Crystal & Space group & Case & Theory & Remark & Result \\
\hline
V_O+NH near the interface of amorphous SiO$_{2}$ on amorphous InGaZnO$_{4}$ & - & 3.3 Å into the amorphous InGaZnO4 from interface 1 & r2SCAN meta-GGA & one site in one model; the passivant doesn't stay bonded at the defect; its depth differs with its charge; this method missed its lab check & O-H bond length (charge state +6) 0.970 Å; harmonic O-H stretch wavenumber (charge state +6) 3710 cm-1; anharmonic O-H stretch wavenumber (charge state +6) 3540 cm-1; harmonic O-D stretch wavenumber (charge state +6) 2701 cm-1; anharmonic O-D stretch wavenumber (charge state +6) 2610 cm-1 \\
rock salt titanium monocarbide & Fm$\bar{3}$m & beryllium-for-titanium substitution & GGA-PBEsol & not checked against measurements & lowest principal value of the elastic dipole (positive if it expands the crystal) -3.1 eV; middle principal value of the elastic dipole (positive if it expands the crystal) -3.1 eV; highest principal value of the elastic dipole (positive if it expands the crystal) -1.6 eV \\
β-Si$_{3}$N$_{4}$(0001) carrying 6.0 F nm⁻² and 6.0 NH nm⁻² & - & intact adsorbed Hf(OMe)4, coverage 0.67 per nm² & r2SCAN on r2SCAN+rVV10 geometries & at best metastable, as a reacted form is lower & shift of the vacuum level by the adsorbate (relative to the adsorbate-free surface) -0.50 eV \\
diffusion of P toward the bulk at the Al/Ni-terminated NiAl(110) surface & - & 1.4 P atoms/nm², from its most stable site on the surface to that 2.15 to 4.3 Å deep & rev-vdW-DF2 & not checked against measurements; the highest saddle was missed, so the barrier is only a lower bound; the saddle leads to a state with a displaced host atom & rate prefactor (300 °C) 2.9e+12 s⁻¹ \\
wurtzite aluminium nitride & P6$_{3}$mc & boron-for-aluminum substitution neighboring a sulfur-for-nitrogen substitution, charge +1, Cs symmetry & RPBE at r2SCAN's lattice & - & mean distance from B to 3 N neighbours (for the defect's B) 1.603 Å \\
a-GaZnO (Ga:Zn = 1:1) & - & Zn atom (bonded to 4 O; 3.75 Å from the defect) at an O vacancy holding one H (charge -1; as H on metal; the missing O was bonded to 1 Ga and 3 Zn; nearest metals Zn at 1.7 Å, Ga at 1.7 Å, Zn at 1.8 Å, Zn at 2.1 Å and Zn at 3.7 Å) & r2SCAN meta-GGA & such values missed their lab check; a learned potential made the glass; it may ionize in a larger cell; metals trap two of the electrons & quadrupole coupling C_Q of ⁶⁷Zn 32.9 MHz; field-gradient asymmetry η 0.33 \\
interstitial Ir in OSG (SiCOH) (a quarter of bridging linkages CH$_{2}$) & - & charge +1, mean over cells & r2SCAN meta-GGA & the glass is a bond-switching model & Bader charge of Ir (at the start of migration) -0.57 e; net spin moment (at the start of migration) 0.0 μB; distance from Ir to its nearest atom (at the start of migration) 1.73 Å; strain energy of the glass (at the start of migration) 7.48 eV \\
gaseous SF3 & - & name: sulfur trifluoride & G0W0@ωB97X-D3(BJ)//ωB97X-D3(BJ) & not checked against measurements & binding energy of occupied level 13 (counted from the highest, with levels of like energy grouped) 24.4 eV; binding energy of occupied level 14 (counted from the highest, with levels of like energy grouped) 25.2 eV; binding energy of occupied level 15 (counted from the highest, with levels of like energy grouped) 37.4 eV; binding energy of occupied level 16 (counted from the highest, with levels of like energy grouped) 40.2 eV \\
bilayer of GaSe-type In2SeTe (Se-In-In-Te from the bottom) in AbbA BccB stacking & - & sites lettered from the bottom, anions in capitals & rev-vdW-DF2 & not checked against measurements & valence band maximum relative to the vacuum above -5.277 eV; conduction band minimum relative to the vacuum above -4.565 eV \\
clean GaN(10$\bar{1}$0) with adsorbed Si$_{2}$H$_{6}$ & - & coverage 1.01 per nm², intact & ωB97M-V//r2SCAN+rVV10 & not checked against measurements; at best metastable, as a reacted form is lower in r2SCAN+rVV10 & adsorption energy (negative if bound) -0.79 eV \\
initially bare GaAs(110), after adsorbing 8.9 O per nm² & - & 1.35 nm² cell & RPBE//r2SCAN+rVV10 & a rebuilt layer, which a real surface needn't reach; r2SCAN+rVV10 missed its lab check on level shifts & shift of the vacuum level from the unmodified surface (against the potential deep in the slab) 0.14 eV \\
hydrogenated amorphous silicon carbide (SiC:H) with 42% H (modelled as Si40C44H60) & - & reaction Si-CH3 + HBr → Si-Br + CH4 of one molecule with one Si-CH3 bond, at one 1.88 Å bond picked for a low transition state, with the attacked Si bonded to 4 C, and the leaving C to 3 H and 1 Si at angles of 106°, 108° and 120° to the bond & r2SCAN on r2SCAN+rVV10 geometries & barely checked against measurements; the glass is a bond-switching model; probably about 0.2 eV too low, to judge by coupled cluster on molecules & transition-state energy (relative to the free gas and the empty glass) 1.65 eV; activation barrier (from the molecule's lowest state beside the bond) 0.71 eV \\
gas-phase proton-transfer reaction RuOF$_{4}$ + CH$_{3}$OH → RuO(CH$_{3}$O)F$_{3}$ + HF & - & - & transition-state theory with Eckart tunneling on ωB97M-V//ωB97X-D3(BJ) & this method missed its lab check on rates; overstated, as the saddle lies below the reactants & log10 of the reaction probability per collision (100 °C, high-pressure limit) -4.3; log10 of the reaction probability per collision (200 °C, high-pressure limit) -4.4; log10 of the reaction probability per collision (300 °C, high-pressure limit) -4.5; log10 of the reaction probability per collision (400 °C, high-pressure limit) -4.5 \\
the reaction 7/2 [Al(N(CH3)2)3]2(g) + ZrBr4(g) → ZrAl3(s) + 4 Al(N(CH3)2)2Br(g) + 13 CH3NCH2(g) + 13/2 H2(g) & - & - & optB88-vdW//rev-vdW-DF2 & this method missed its lab check, putting depositions too far uphill & electronic reaction energy 25.71 eV; reaction free energy with each gas at 1 bar (200 °C) 8.54 eV; reaction free energy with each gas at 1 bar (300 °C) 5.49 eV; reaction free energy with each gas at 1 bar (400 °C) 2.42 eV \\
Si–O bond scission in Si(OSiH$_{3}$)(OH)$_{2}$-OSiH$_{3}$, a molecular model of SiO$_{2}$, via acidic hydrolysis with H$_{3}$O⁺ in water & - & 1 further explicit water, etchant at 1 mol/L, associative path & ωB97M-V/SMD//B3LYP-D4 & this method missed its lab check; the change with temperature is unreliable; with so few waters the barrier may be far off & Gibbs energy barrier at 80 °C (largest rise from the reactants or any minimum reached first) 88.1 kJ/mol; log10 of the Eyring rate per bond in s⁻¹ (80 °C, 1 mol/L of etchant) -0.2; Gibbs energy barrier at 160 °C (largest rise from the reactants or any minimum reached first) 101.4 kJ/mol; log10 of the Eyring rate per bond in s⁻¹ (160 °C, 1 mol/L of etchant) 0.7 \\
perovskite cell of 8 SrZrO$_{3}$ units with 1 of its zirconium atoms replaced by cerium & - & stress-free, space group P-1, pseudocubic axes a ≤ b ≤ c & GGA-PBEsol & the same calculation in r2SCAN+rVV10 missed its lab check & soft-mode frequency along a 109 cm-1; soft-mode frequency along b 146 cm-1; soft-mode frequency along c 145 cm-1; soft-mode share of the ionic permittivity along a 0.14; soft-mode share of the ionic permittivity along b 0.16; soft-mode share of the ionic permittivity along c 0.17 \\
one adsorbed In atom on the bare (100) surface of ZrN & - & - & rev-vdW-DF2 & the same calculation in r2SCAN+rVV10 missed its lab check on barriers; the program warned about an electronic state & hopping diffusion barrier in the easiest direction 0.510 eV \\
hexagonal lanthanum(III) oxide & P$\bar{3}$m1 & nitrogen-for-oxygen substitution neighboring a nitrogen-for-oxygen substitution, charge +2, spin 1, on the O site with 6 La at a mean 2.73 Å and the O site with 4 La at a mean 2.39 Å, about Cs symmetry, nucleus: La with 5 O at 2.28 to 2.66 Å and 2 N at 2.47 to 3.04 Å, 3.04 Å from the atom with the most spin, mean of 2 alike & HSE06 hybrid DFT & - & net spin on the atom (in its Voronoi cell) 0.047 electrons; net s spin on the atom (in its PAW sphere) 0.002 electrons; net p spin on the atom (in its PAW sphere) 0.006 electrons; net d spin on the atom (in its PAW sphere) 0.021 electrons; net f spin on the atom (in its PAW sphere) 0.011 electrons \\
diamond (carbon) & - & aluminum on a lattice site neighboring aluminum on a lattice site, in its lowest form at each charge & DD-r2SCAN & - & lowest principal value of the elastic dipole (positive if it expands the crystal) (charge 0) 19.3 eV; middle principal value of the elastic dipole (positive if it expands the crystal) (charge 0) 61.9 eV; highest principal value of the elastic dipole (positive if it expands the crystal) (charge 0) 61.9 eV \\
near-interface O interstitial in the m-ZrO$_{2}$(001)/a-SiO$_{2}$ stack & - & 2.4 Å into the monoclinic ZrO2 from interface 1, bonded to 1 O at charge +2, bonded to 1 Si + 1 Zr at charge -2 & HSE06 hybrid DFT & one site in one model; the defect moves or rebonds away from this site; this method missed its lab check & effective correlation energy U (charge 0) 1.42 eV; effective correlation energy U (charge -1) -0.49 eV \\
otherwise clean GaP(110) & - & reaction Al(CH3)2* → AlCH3* + CH3* (decomposition of an adsorbed fragment; the group's CH3 moves to a surface Ga atom that is bonded to its site, and its Al atom bonds to a surface P atom that is two bonds from its site) at two bonded surface atoms (Ga-CH3 and P-Al(CH3)2), 1.25 nm² cell & transition-state theory on rev-vdW-DF2//r2SCAN+rVV10 & r2SCAN+rVV10 missed its lab check on barriers; the surface rearranged as it relaxed & log10 of the rate constant of crossing the barrier in s⁻¹ (from the start of the path, 400 °C) 9.7; log10 of the rate constant of crossing the barrier in s⁻¹ (from the start of the path, 550 °C) 10.2; log10 of the rate constant of crossing the barrier in s⁻¹ (from the start of the path, 700 °C) 10.6 \\
diffusion of the Si vacancy along the coincidence interface of Si-terminated CoSi2(111) with Ru(0001) & - & matched at 7:13 surface cells, rotated by 5.2°, Ru strained by 2% and 2% & GGA-PBEsol & the same calculation in r2SCAN missed its lab check; an idealized interface & segregation energy from the same defect in bulk CoSi2 (negative if bound) -0.48 eV \\
short-circuited Mo(110)/ZrO$_{2}$(001)/Mo(110) capacitor with a polar Pca2_1 film & - & 8 cation planes thick, bcc Mo strained to fit the film, abrupt single-domain model, polarization counted from cubic fluorite, with 1/2 N added for each outermost cation at its top interface, polarized away from the top interface, planes counted from the interface that the polarization points away from & r2SCAN+rVV10 & not checked against measurements & density of states at the Fermi level in cation plane 7 0.0086 per eV per cation; density of states at the Fermi level in cation plane 8 0.16 per eV per cation \\
a-InGaO (In:Ga = 2:1) & - & In atom (bonded to 7 O; 3.61 Å from the defect) at interstitial H (charge -1; as H on metal; nearest metals Ga at 1.7 Å, In at 2.2 Å, In at 2.8 Å, Ga at 2.9 Å and Ga at 3.1 Å) & HSE06 on r2SCAN geometries & such values missed their lab check, which had only other elements; a learned potential made the glass; the structure isn't a minimum in HSE06; usually not the lowest form at this charge & quadrupole coupling C_Q of ¹¹⁵In -247 MHz \\
B1 magnesia & - & vacant magnesium site, net spin 4 μB at charge +2 and 3 μB at charge +1 & HISS & the spin is unsure; the carrier changes its orbital on the way; such barriers missed their lab check, and real ones can be far lower & classical capture barrier from the configuration-coordinate curves (hole capture at charge +1) 0.14 eV; Marcus capture barrier (hole capture at charge +1) 0.12 eV \\
an NbOI2-type monolayer of TaOClBr (Cl and Br on alternate bridges, with the metals paired across Cl) & - & relaxed from a polar start & r2SCAN meta-GGA & not checked against measurements; it has no polar well; another form is lower than the polar one & valence band maximum relative to the vacuum above -5.909 eV; conduction band minimum relative to the vacuum above -4.731 eV \\
clean Si(001)-2×1 & - & band of the antisymmetric Ge-H stretch of GeH3 bonded to Si (one mode per cell) at the reacting site after the step GeH4(g) → GeH3* + H* (at the two atoms of one dimer (bare Si and bare Sn)), 2.4 nm² cell & rev-vdW-DF2 & not checked against measurements; the product may have lower forms & infrared intensity (per cell, field normal to the surface) 0.0 km/mol \\
sphalerite (zinc(II) sulfide) & - & gold-for-zinc substitution, in its lowest form at each charge & DD-r2SCAN & not checked against measurements & relaxation volume (charge -1, Fermi level at the valence band top) 5.4 Å³; relaxation volume (charge -1, Fermi level at the conduction band bottom) -4.5 Å³; slope of the formation energy with tensile biaxial strain in the (001) plane (charge -1, Fermi level at the valence band top) -21 meV/%; slope of the formation energy with tensile strain under uniaxial stress along [110] (charge -1, Fermi level at the valence band top) -11 meV/% \\
bare WC(0001), ending in W & - & etch step CHF3(g) → CHF2 (on 3 W) + F (on 3 W) (CHF3 breaking its C-F bond), 0.88 nm² cell & r2SCAN+rVV10 & not checked against measurements & activation barrier (from the adsorbed state) 1.28 eV; transition-state energy (relative to the separated reactants) 1.01 eV; reverse barrier 3.05 eV; overall barrier (largest rise from any state to a later one) 1.28 eV \\
Zn on Hf's site near the interface of amorphous HfO2 on amorphous In3GaZn2O8 & - & 2.5 Å into the amorphous HfO2 from interface 2, at a site bonded to 7 O & TASK & one site in one model; includes a wider rearrangement of the stack; involves a charge at which the stack's own anions bond to each other; the same calculation in HSE06 missed its lab check & transition level above valence band of amorphous In3GaZn2O8 (0/-2) 0.52 eV \\
amorphous indium gallium zinc oxide with an atomic ratio of In:Ga:Zn = 1:4:1 & - & O atom (bonded to 2 In and 1 Ga; 2.65 Å from the defect) at interstitial H (charge +1; as a hydroxyl; nearest metals Ga at 2.3 Å, In at 2.5 Å, In at 2.5 Å, Ga at 2.6 Å and Ga at 2.8 Å) & LAK on r2SCAN geometries & such values missed their lab check; a learned potential made the glass & quadrupole coupling C_Q of ¹⁷O 4.36 MHz \\
the gas-phase reaction [Zn(CF3)2]2 → 2 Zn(CF3)2 & - & - & a collision-limit estimate on CCSD(T)//PBE0-D3(BJ) & not checked against measurements; the dimer is a loose pair & log10 of an upper bound on the high-pressure rate constant in s⁻¹ (200 °C) 12.0 \\